| formula | symmetry | system | method | remark | result |
|---|---|---|---|---|---|
| Ca3Mn6SI17 | Cm | - | DFT-HSE06 | - | calculated largest E_g near the Fermi energy 2.676 eV; maximum spin magnetic moment on a single atom 4.550 Bohr magnetons |
| Nb5In2 | C2/m | - | MACE-MPA-0 (machine-learned potential) | - | minimum optical phonon frequency ω_min at the Γ point (imaginary modes negative) 73.35 cm⁻¹ |
| PdNiIn2 | Fm-3m | neutral antisite Pd on the Ni sublattice (Pd_Ni), 32-atom cell, from the pure elements | DFT-PBEsol | - | E_f -0.88 eV |
| GaAl3P3As | Cm | neutral Al-site vacancy (V_Al) (next to 1 As and 3 P), 32-atom cell, from the pure elements | DFT-r2SCAN | - | E_f 5.52 eV |
| rutile vanadium dioxide | - | - | MS-B86bl | - | D(E) averaged from about 0.4 eV below to about 0.4 eV above E_F 0.436 states/eV per atom; spin polarization near the Fermi level 99.54 %; maximum spin magnetic moment on a single atom 1.124 Bohr magnetons |
| SnSi3C | Cm | neutral Si-site vacancy (V_Si) (site 4 of 6), 30-atom cell | DFT-r2SCAN | - | mean outward displacement of first-shell atoms from the defect site -0.589 Å; maximum atomic displacement in the host lattice 2.021 Å |
| Hf3VC4 | Pm-3m | neutral vanadium-site vacancy (v_V), 32-atom cell, from the pure elements | DFT-PBEsol | - | E_f 5.56 eV |
| Tl2InBiBr6 | R3 | neutral H interstitial (H_i), 30-atom cell | DFT-HSE06 | - | calculated electronic gap between occupied and empty levels 0.880 eV; net spin magnetic moment per cell 1 Bohr magnetons; maximum spin magnetic moment on a single atom 0.081 Bohr magnetons |
| Fe2Pd8Au | - | (001) film, about 12 Å thick (on the ordered crystal's own axes), with Cu for the outermost Pd | HSE12s | - | calculated band gap E_g 0.00 eV |
| Zr2Ge | - | (101) film, about 10 Å thick, with Fe for the outermost Ge | DFT-r2SCAN | - | workfunction 3.71 eV |
| Fr3FeF6 (110) | Fm-3m | 6.8 Å film | DFT-HSE06 | - | EA 1.52 eV |
| Au2CuIn2Sn | P-4m2 | In-site Cd (Cd_In) (4-fold site), 1 in 8 | BEEF-vdW | - | D(E) averaged from about 0.4 eV below to about 0.4 eV above E_F 0.368 states/eV per atom |
| TaWO4 | Cm | - | optB88-vdW | - | D(E) averaged from about 0.2 eV below to about 0.2 eV above E_F 0.346 states/eV per atom |
| TaFe2Pt | I-4m2 | (100) surface, 7.4 Å film | HSEsol | - | D(E) averaged from about 0.2 eV below to about 0.2 eV above E_F 0.436 states/eV per atom; spin polarization near the Fermi level 3.51 %; maximum spin magnetic moment on a single atom 3.315 Bohr magnetons |
| BePbZn6S8 | Cm | - | DFT-r2SCAN | - | lattice constant a 25.52 Å; lattice constant b 3.791 Å; c 6.753 Å |
| NbNi3 | - | (001) film, about 14 Å thick, with Ta for the outermost Nb | DFT-PBEsol | - | mean NN distance 2.476 Å; z_max − z_min of the atomic positions 11.74 Å; minimum distance d_min from a substitution site to any atom in the rest of the slab 2.470 Å |
| InAlSe2 | P-1 | (100) surface, 14.8 Å film | DFT-PBEsol | - | mean NN distance 2.522 Å; height difference between the highest and lowest nuclei in the film 13.48 Å; separation of the closest pair of atoms 2.265 Å |
| Rb2LiVS4 (010) | Fddd | 9.8 Å film | DFT-PBEsol | - | calculated band gap E_g 0.77 eV |
| Pd4Au | Immm | - | DFT-r2SCAN | - | D(E) averaged from about 0.4 eV below to about 0.4 eV above E_F 1.485 states/eV per atom |
| InAl2As3 (100) | Pmn21 | 8.2 Å film | DFT (LDA) | doubtful: it includes the strain energy of another functional's geometry | surface energy σ 0.77 J m⁻² |
| Mn2CoSb (110) | F-43m | 8.3 Å film | DFT-PBEsol | doubtful | workfunction 4.41 eV |
| Ca3Au2AgIn3 | P-62m | - | vdW-DF3-opt2 | doubtful | D(E) averaged from about 0.2 eV below to about 0.2 eV above E_F 0.546 states/eV per atom |
| PbN3Br | Pnma | N-site O (O_N) (site 3 of 3), 1 in 24 | DFT-PBEsol | - | energy of substitution 0.27 eV |
| MnCo (10-10) | P-3m1 | 6.3 Å film | DFT-PBEsol | doubtful | magnetic moment per atom 0.83 μB/atom |